When rhombohedral Au6CdZrS6 (R3, rhombohedral) is calculated with DFT (PBEsol), the ρ_calc is 8.025 g/cm^3, the average distance from each atom to its closest neighbor is 2.370 angstrom, the a-axis lattice constant is 7.778 angstrom, the lattice parameter c is 18.70 angstrom and the average distance d_avg from S to the 3 nearest atoms is 2.426 angstrom. When monoclinic Fe2Ni2Tl2Te3S (C2, monoclinic) is calculated with DFT (PBEsol) (remark: not the ground state), the formation energy is -0.16 eV atom⁻¹. When rhombohedral NaLiTaNbO6 (R3, rhombohedral) is calculated with MACE-MPA-0 (machine-learned potential), the elastic stiffness coefficient c44 is 47.56 GPa, the highest Γ-point phonon frequency of the simulation cell is 896.0 cm-1, the energy relative to the composition-weighted average of NaLiNb2O6 and NaLiTa2O6 in their R3 forms is -0.749 meV atom⁻¹, the Poisson's ratio (Voigt–Reuss–Hill average) is 0.259, the aggregate compressional wave velocity VP is 5.560 km s⁻¹ and the transverse acoustic velocity vT in polycrystalline form is 3.172 km s⁻¹. We ran DFT (PBEsol) on a neutral nitrogen monovacancy (next to 1 Mg) in orthorhombic Sr4MgZnN4 (Cmmm, orthorhombic) (30-atom host supercell, chemical potentials taken from the elemental phases) and found that its formation energy E_f is 1.31 eV. When a neutral germanium monovacancy in rhombohedral ordered Ge0.125Si0.875 (R3, rhombohedral) (32-atom simulation cell) is calculated with DFT (PBE), the average DOS within approximately ±0.4 eV of the Fermi level is 0.182 states/eV per atom. When the (11-20) facet of rhombohedral Ag2In (R3m, rhombohedral) (9.1 Å thick film) is calculated with DFT-LDA, the workfunction is 4.36 eV. When neutral germanium on the sulfur site in monoclinic ordered GeS0.5Te0.5 (Pm, monoclinic) (32-atom simulation cell) is calculated with DFT (PBEsol), the average outward relaxation of the first-neighbor shell around the defect is -0.091 angstrom and the maximum host-atom displacement Δr_max is 0.327 angstrom. We ran DFT (PBEsol) on the (100) facet of tetragonal LaSbTe (P4/nmm, tetragonal) (10.9 Å thick film) and found that its average DOS within approximately ±0.2 eV of the Fermi level is 0.445 states/eV per atom. When a neutral Zn vacancy in CdZnSnO4 (Imma) (28-atom cell) is calculated with DFT (PBEsol), the average outward relaxation of the first-neighbor shell around the defect is 0.138 angstrom and the maximum host-atom displacement Δr_max is 0.151 angstrom. We ran DFT (PBEsol) on monoclinic Ir2PtNiSi4 (Pm, monoclinic) and found that its a-axis lattice constant is 5.367 angstrom, its b lattice parameter is 3.469 angstrom, its lattice parameter c is 5.946 angstrom, its ρ_calc is 11.26 g/cm^3, its average distance from each atom to its closest neighbor is 2.376 angstrom and its average distance d_avg from Ni to the 10 nearest atoms is 2.588 angstrom. We ran DFT (PBEsol) on monoclinic TiTaSi4 (P2/c, monoclinic) and found that its a-axis lattice constant is 4.759 angstrom, its b lattice parameter is 8.564 angstrom, its lattice parameter c is 4.761 angstrom, its ρ_calc is 6.723 g/cm^3, its average distance from each atom to its closest neighbor is 2.522 angstrom and its conventional unit cell angle β is 119.7 deg. When neutral germanium on the silicon site (site 2 of 2) in tetragonal ordered Ge0.5Si2.5N4 (I-4, tetragonal) (28-atom host supercell, chemical potentials taken from the elemental phases) is calculated with LAK (remark: doubtful: it includes the strain energy of another functional's geometry), the formation energy E_f is 2.53 eV. We ran DFT (PBE) on an aluminum dopant on a silicon site in MnP-type PtSi (site fraction 1/16) and found that its substitution energy E_sub is -0.94 eV. When trigonal MgHg2S3 (P3m1, trigonal) is calculated with PET-OMat-S (machine-learned potential), the volume per atom is 25.6 Å³/atom. When monoclinic HfZrSi2O8 (P2, monoclinic) is calculated with DFT (PBEsol), the ρ_calc is 5.652 g/cm^3, the average distance from each atom to its closest neighbor is 1.819 angstrom, the a-axis lattice constant is 5.280 angstrom, the b lattice parameter is 5.344 angstrom, the lattice parameter c is 5.328 angstrom and the conventional unit cell angle β is 117.5 deg. When monoclinic Hf3Zr2S9Se (Cm, monoclinic) is calculated with r²SCAN+D3(BJ) (remark: doubtful), the me* is 0.68 m0.